Within r²SCAN, SmMgCu [P-62m] (remark: 4f levels left out) is found to have a calculated band gap of 0.0 eV.